Simulation summary

Calculations on the etch step (*O)SiF3 + HF(g) + MeOH(g) → *OH + CH3OH(g) + SiF4(g) (HF breaking the last Si-O back bond, with MeOH as the proton's relay; once the site has reacted with 2 HF) on OH-terminated SiO2(101) (α-cristobalite, single silanols, 4.9 OH nm⁻²) (supercell cross-section 1.63 nm²) with transition-state theory on r²SCAN+rVV10 (remark: this method missed its lab check on barriers; the products lie above the transition state; the saddle may be that of another motion) yield a log base 10 of the per-second reaction rate constant of the adsorbed species at 25 °C of 1.7, a log base 10 of the per-second reaction rate constant of the adsorbed species at 250 °C of 5.9 and a log base 10 of the per-second reaction rate constant of the adsorbed species at 600 °C of 8.1.
Calculations on the reaction N-WCl4* + NH3 + NH3 → N-WCl3(NH2)* + NH3·HCl (co-reactant's ligand exchange; following N-H* + WCl5 → N-WCl4* + HCl; the grafted W is bonded to one N of the surface; one surface proton has also moved) on (0001) surface of β-Si3N4 covered by 6.0 NH2 and 6.0 NH per nm² (periodic surface cell, 1.50 nm²) with transition-state theory on RPBE//r²SCAN+rVV10 (remark: r2SCAN+rVV10 missed its lab check on barriers; the products lie above the transition state) yield a log10[k(100 °C)/s⁻¹], starting from the adsorbed state of -1.7, a log10[k(200 °C)/s⁻¹], starting from the adsorbed state of 1.2, a log10[k(300 °C)/s⁻¹], starting from the adsorbed state of 3.1 and a log10[k(400 °C)/s⁻¹], starting from the adsorbed state of 4.4.